We ran scalar-relativistic Hartree-Fock on a free pair of neutral titanium and tungsten atoms (lowest electronic state found, head-on collision, vs. center-of-mass energy) (remark: not checked against measurements; lacks spin-orbit coupling, which matters here) and found that its distance of closest approach (at 10 eV) is 1.590 Å, its distance of closest approach (at 30 eV) is 1.325 Å and its distance of closest approach (at 100 eV) is 1.062 Å. We ran scalar-relativistic MP2 on a free pair of neutral chromium and silver atoms (lowest electronic state found, head-on collision, vs. center-of-mass energy) (remark: not checked against measurements; less sure, as one determinant describes the pair poorly) and found that its distance of closest approach (at 1 eV) is 1.953 Å and its distance of closest approach (at 3 eV) is 1.823 Å. When an isolated pair of neutral Ta and Os atoms (lowest electronic state found, head-on collision, by centre-of-mass energy) is calculated with scalar-relativistic ωB97M-V (remark: not checked against measurements), the distance of closest approach (at 300 eV) is 0.979 Å, the distance of closest approach (at 1000 eV) is 0.758 Å and the distance of closest approach (at 3000 eV) is 0.578 Å. When a free pair of neutral vanadium and bismuth atoms (lowest electronic state found, head-on collision, vs. center-of-mass energy) is calculated with scalar-relativistic MP2 (remark: not checked against measurements; lacks spin-orbit coupling, which matters here), the distance of closest approach (at 1 eV) is 2.051 Å, the distance of closest approach (at 3 eV) is 1.933 Å, the distance of closest approach (at 10 eV) is 1.708 Å, the distance of closest approach (at 100 eV) is 1.171 Å and the distance of closest approach (at 300 eV) is 0.901 Å. When a free pair of neutral tellurium and tantalum atoms (lowest electronic state found, head-on collision, vs. center-of-mass energy) is calculated with scalar-relativistic PBE0 (remark: not checked against measurements), the distance of closest approach (at 300 eV) is 0.995 Å, the distance of closest approach (at 1000 eV) is 0.744 Å and the distance of closest approach (at 3000 eV) is 0.548 Å. We ran scalar-relativistic LDA on an isolated pair of neutral O and Y atoms (lowest electronic state found, head-on collision, by centre-of-mass energy) (remark: not checked against measurements) and found that its distance of closest approach (at 1000 eV) is 0.4292 Å and its distance of closest approach (at 3000 eV) is 0.2792 Å. We ran scalar-relativistic ωB97M-V on a free pair of neutral technetium and silver atoms (lowest electronic state found, head-on collision, vs. center-of-mass energy) (remark: not checked against measurements) and found that its distance of closest approach (at 1 eV) is 2.074 Å, its distance of closest approach (at 3 eV) is 1.939 Å, its distance of closest approach (at 10 eV) is 1.705 Å, its distance of closest approach (at 30 eV) is 1.443 Å, its distance of closest approach (at 100 eV) is 1.159 Å and its distance of closest approach (at 300 eV) is 0.922 Å. We ran scalar-relativistic PBE0 on an isolated pair of neutral As and Tc atoms (lowest electronic state found, head-on collision, by centre-of-mass energy) (remark: not checked against measurements) and found that its distance of closest approach (at 1000 eV) is 0.623 Å and its distance of closest approach (at 3000 eV) is 0.4498 Å. We ran scalar-relativistic MP2 on an isolated pair of neutral Se and Nb atoms (lowest electronic state found, head-on collision, by centre-of-mass energy) (remark: not checked against measurements; less sure, as one determinant describes the pair poorly) and found that its distance of closest approach (at 100 eV) is 1.121 Å. We ran scalar-relativistic ωB97M-V on an isolated pair of neutral Zr and In atoms (lowest electronic state found, head-on collision, by centre-of-mass energy) (remark: not checked against measurements) and found that its distance of closest approach (at 1000 eV) is 0.695 Å and its distance of closest approach (at 3000 eV) is 0.4907 Å. When a free pair of neutral strontium and lutetium atoms (lowest electronic state found, head-on collision, vs. center-of-mass energy) is calculated with scalar-relativistic r2SCAN (remark: not checked against measurements), the distance of closest approach (at 1000 eV) is 0.687 Å and the distance of closest approach (at 3000 eV) is 0.508 Å. We ran scalar-relativistic Hartree-Fock on an isolated pair of neutral Mg and P atoms (lowest electronic state found, head-on collision, by centre-of-mass energy) (remark: not checked against measurements) and found that its distance of closest approach (at 1000 eV) is 0.3775 Å and its distance of closest approach (at 3000 eV) is 0.2312 Å.